## Mo(CH₃)Br₃* + H* → MoBr₃* + CH₄* step on the (110) surface of Mo
harmonic transition-state theory on r²SCAN+rVV10//rev-vdW-DF2 results
remark: the same calculation in rev-vdW-DF2 missed its lab check on barriers; the path may rise further; only an estimate, as no saddle converged; a reactant or product has no intact minimum
log10 of the forward rate coefficient in s⁻¹ per surface site at 200 °C, for unit coverages of the reactants: 1.5
log10 of the forward rate coefficient in s⁻¹ per surface site at 300 °C, for unit coverages of the reactants: 3.7
log10 of the forward rate coefficient in s⁻¹ per surface site at 400 °C, for unit coverages of the reactants: 5.2

## the reaction Ru(dmbd)(CO)3* → Ru(CH3C(CH)C(CH2)CH3)(CO)3* + H* on Ru(0001) precovered with 5.0 O per nm², 1.59 nm² cell, dmbd: 2,3-dimethylbutadiene
harmonic transition-state theory on r²SCAN+rVV10//rev-vdW-DF2 results
remark: the same calculation in rev-vdW-DF2 missed its lab check on clean surfaces' barriers; may be too fast, as any rise to the separated fragments isn't counted
log10 k_fwd (s⁻¹) at 200 °C: 4.7
log10 k_fwd (s⁻¹) at 300 °C: 6.2
log10 k_fwd (s⁻¹) at 400 °C: 7.3
log₁₀ of the reaction probability per gas-surface collision at 300 °C, without blocking by the layer: 0.0

## SiH₂CH₃(a) → CH₃(a) + SiH₂(a) on the Si-terminated (111) surface of TiSi₂ with the C54 structure
harmonic transition-state theory on rev-vdW-DF2 results
remark: this method missed its lab check on barriers
log10 k_fwd (s⁻¹) at 200 °C: 3.9
log10 k_fwd (s⁻¹) at 300 °C: 5.5
log10 k_fwd (s⁻¹) at 400 °C: 6.6
log10 k_b (s⁻¹ per site, unit coverages) at 300 °C: 7.5

## the reaction CHOH* → COH* + H* on Al/Sc-terminated Al3Sc(111)
harmonic transition-state theory on rev-vdW-DF2 results
remark: this method missed its lab check on barriers
log10 k_fwd (s⁻¹) at 200 °C: 0.8
log10 k_fwd (s⁻¹) at 300 °C: 3.1
log10 k_fwd (s⁻¹) at 400 °C: 4.7
log10 k_b (s⁻¹ per site, unit coverages) at 300 °C: 7.1

## dissociation of SiBr₂Cl* into SiBr₂* and Cl* on Si-terminated hexagonal MoSi₂(10-11)
harmonic transition-state theory on rev-vdW-DF2 results
remark: this method missed its lab check on barriers; the surface itself rearranges
log10 k_fwd (s⁻¹) at 200 °C: 9.4
log10 k_fwd (s⁻¹) at 300 °C: 10.0
log10 k_fwd (s⁻¹) at 400 °C: 10.4
log10 k_b (s⁻¹ per site, unit coverages) at 300 °C: 2.7

## reaction Ir(chd)* + O* → Ir(cyclo[CH2CHCHCHCHCH])* + OH* on Ir(211), chd: 1,3-cyclohexadiene
harmonic transition-state theory on optB88-vdW//rev-vdW-DF2 results
remark: the same calculation in rev-vdW-DF2 missed its lab check on barriers
log10 of the forward rate coefficient in s⁻¹ per surface site at 200 °C, for unit coverages of the reactants: -0.5
log10 of the forward rate coefficient in s⁻¹ per surface site at 300 °C, for unit coverages of the reactants: 2.0
log10 of the forward rate coefficient in s⁻¹ per surface site at 400 °C, for unit coverages of the reactants: 3.7
log10 k_b (s⁻¹ per site, unit coverages) at 300 °C: -0.2

## NH₂* + O* → NH* + OH* on the Si-terminated IrSi(011) surface (b < a < c)
harmonic transition-state theory on optB88-vdW//rev-vdW-DF2 results
remark: the same calculation in rev-vdW-DF2 missed its lab check on barriers; a lower minimum lies just before the saddle
log10 of the forward rate coefficient in s⁻¹ per surface site at 200 °C, for unit coverages of the reactants: 11.5
log10 of the forward rate coefficient in s⁻¹ per surface site at 300 °C, for unit coverages of the reactants: 11.5
log10 of the forward rate coefficient in s⁻¹ per surface site at 400 °C, for unit coverages of the reactants: 11.6

## the reaction TiF2* → TiF* + F* on Al-terminated Al3Ti(110)
harmonic transition-state theory on rev-vdW-DF2 results
remark: this method missed its lab check on barriers
log10 k_fwd (s⁻¹) at 200 °C: 2.4
log10 k_fwd (s⁻¹) at 300 °C: 4.4
log10 k_fwd (s⁻¹) at 400 °C: 5.8
log10 k_b (s⁻¹ per site, unit coverages) at 300 °C: 9.6